Simulation summary

DFT (PBE) predicts that a neutral Te antisite on the Se site (TeSe) in a sheet of WSeTe (36-atom cell, from the pure elements) has a defect formation enthalpy ΔHf of 0.62 eV.

PET-MAD-S 1.6 (machine-learned potential) gives a neutral W vacancy (VW) in ε-tungsten hemicarbide (27-atom cell, W-rich) a defect formation enthalpy ΔHf of 1.98 eV.

PET-OMAD-S (machine-learned potential) gives a neutral B vacancy (VB) in MoAlB MAB phase (Cmcm, no. 63) (30-atom cell, from the pure elements) a defect formation enthalpy ΔHf of 1.36 eV.

MACE-MPA-0+D3(BJ) (machine-learned potential) gives a neutral Se vacancy (VSe) in a sheet of Al2TeSe (36-atom cell, from the pure elements) a defect formation enthalpy ΔHf of 3.40 eV.

PET-MAD-S 1.6 (machine-learned potential) predicts that a neutral S vacancy (VS) in spinel trinickel tetrasulfide (28-atom cell, S-rich) has a defect formation enthalpy ΔHf of 1.85 eV.

DFT (PBEsol) gives a neutral V interstitial in V (Im-3m) (32-atom cell, from the pure elements) a defect formation enthalpy ΔHf of 4.11 eV.

SevenNet-l3i5 (machine-learned potential) gives a neutral Ni vacancy (VNi) in Zr2Ni (I4/mcm, no. 140) (24-atom cell, Ni-rich) a defect formation enthalpy ΔHf of 1.67 eV.

DFT (PBEsol) predicts that the neutral Li interstitial (Li_i) in Al6N5P (P3m1, no. 156) (36-atom cell, from the pure elements) has a defect formation enthalpy ΔHf of 1.27 eV.

DFT (r2SCAN) gives a neutral Pt vacancy (VPt) (10-fold site) in NiPt3Si4 (I4mm, no. 107) (32-atom cell, from the pure elements) (remark: doubtful: it includes the strain energy of another functional's geometry) a defect formation enthalpy ΔHf of 2.85 eV.

MACE-MPA-0 (machine-learned potential) gives the neutral B self-interstitial (B_i) in Na3BN2 (P2_1/c, no. 14) (24-atom cell, from the pure elements) a defect formation enthalpy ΔHf of 1.87 eV.

DFT (r2SCAN) predicts that a neutral Pb vacancy (VPb) (site 2 of 2) in Ca3La3Pb2 (R-3m, no. 166) (32-atom cell, from the pure elements) has a defect formation enthalpy ΔHf of 3.58 eV.

SCAN gives a neutral Hg vacancy (VHg) in Hg2SSe (P-4m2, no. 115) (32-atom cell, from the pure elements) (remark: doubtful: it includes the strain energy of another functional's geometry) a defect formation enthalpy ΔHf of 1.80 eV.

vdW-DF gives a neutral O interstitial in SnSiO4 (P21) (24-atom cell, from the pure elements) (remark: doubtful: it includes the strain energy of another functional's geometry) a defect formation enthalpy ΔHf of 1.38 eV.

PBE+D3(BJ) gives a neutral Ga antisite on the Al site (GaAl) in chalcopyrite GaAlP2 (32-atom cell, from the pure elements) (remark: doubtful: it includes the strain energy of another functional's geometry) a defect formation enthalpy ΔHf of 0.36 eV.

DFT (PBEsol) predicts that a neutral As vacancy (VAs) (site 5 of 5) in Ba7Ga4As9 (Pmmn, no. 59) (40-atom cell, from the pure elements) (remark: doubtful) has a defect formation enthalpy ΔHf of 1.90 eV.

DFT (r2SCAN) gives a neutral Ga-on-As antisite in GaAl2AsSb2 (Cm) (30-atom cell, from the pure elements) (remark: doubtful) a defect formation enthalpy ΔHf of 2.32 eV.

DFT (PBE) predicts that a neutral Al vacancy (4-fold site) in LuAlO3 (Cm) (30-atom cell, from the pure elements) (remark: doubtful) has a defect formation enthalpy ΔHf of 11.96 eV.

PET-OMAD-S (machine-learned potential) predicts that the neutral H interstitial (H_i) in GeSi7 (Amm2, no. 38) (32-atom cell, Si-rich) has a defect formation enthalpy ΔHf of 1.21 eV.

PET-OMat-S (machine-learned potential) predicts that a neutral Nb vacancy (VNb) (site 2 of 2) in Hf3TaNb2N6 (P3m1, no. 156) (48-atom cell, from the pure elements) has a defect formation enthalpy ΔHf of 1.32 eV.

DFT (PBEsol) predicts that a neutral Tl antisite on the Bi site (TlBi) in TlBiF4 (P2_1, no. 4) (24-atom cell, from the pure elements) (remark: doubtful: it includes the strain energy of another functional's geometry) has a defect formation enthalpy ΔHf of 2.35 eV.

DFT (PBEsol) predicts that a neutral O vacancy (Vac_O) (site 7 of 8) in Al2TaVO8 (Cm, no. 8) (36-atom cell, from the pure elements) has a defect formation enthalpy ΔHf of 4.45 eV.

DFT (r2SCAN) gives a neutral O vacancy (VO) (3-fold site) in silver sesquioxide (Fdd2, no. 43) (30-atom cell, Ag-rich) (remark: doubtful: it includes the strain energy of another functional's geometry) a defect formation enthalpy ΔHf of 1.36 eV.

PET-OMat-S+D3(BJ) (machine-learned potential) gives a neutral S antisite on the W site (SW) (site 4 of 4) in W4SSe7 (P3m1, no. 156) (36-atom cell, from the pure elements) a defect formation enthalpy ΔHf of 4.07 eV.

DFT (PBE) gives a neutral Sb vacancy (VSb) (next to 3 Al and 1 Ga) in Ga2AlSb3 (P3m1, no. 156) (24-atom cell, from the pure elements) a defect formation enthalpy ΔHf of 3.00 eV.

DFT (PBE) predicts that a neutral N vacancy (VN) in Hf2ZrCN2 (I4/mmm, no. 139) (30-atom cell, from the pure elements) has a defect formation enthalpy ΔHf of 3.36 eV.

DFT (r2SCAN) gives a neutral C vacancy (next to 3 Al and 3 Zn) in ZnAl3C3 (R3m) (28-atom cell, from the pure elements) a defect formation enthalpy ΔHf of -1.29 eV.

PET-OMat-S (machine-learned potential) gives a neutral In vacancy (VIn) in In3GaN4 (P-43m, no. 215) (32-atom cell, from the pure elements) a defect formation enthalpy ΔHf of 5.84 eV.

DFT (LDA) gives a neutral Cs vacancy (VCs) in Cs2HgO2 (I4/mmm, no. 139) (under -2% of biaxial strain in the (001) plane, 25-atom cell, from the pure elements) (remark: doubtful: it includes the strain energy of another functional's geometry) a defect formation enthalpy ΔHf of 3.48 eV.

DFT (PBE) gives a neutral Sn vacancy in δ-AuSn (P63/mmc) (32-atom cell, Au-rich) a defect formation enthalpy ΔHf of 0.81 eV.

SevenNet-0 (machine-learned potential) predicts that a neutral Si vacancy (VSi) in HfGeSi4N8 (I-4, no. 82) (28-atom cell, from the pure elements) has a defect formation enthalpy ΔHf of 9.71 eV.

DFT (PBEsol) predicts that a neutral As antisite on the In site (AsIn) in Mo6InAs (Pm-3, no. 200) (32-atom cell, from the pure elements) has a defect formation enthalpy ΔHf of -0.71 eV.

MACE-MPA-0 (machine-learned potential) predicts that a neutral Te vacancy (VTe) (next to 4 Bi and 2 Sb) in a sheet of BiSbSe2Te (20-atom cell, from the pure elements) has a defect formation enthalpy ΔHf of 1.59 eV.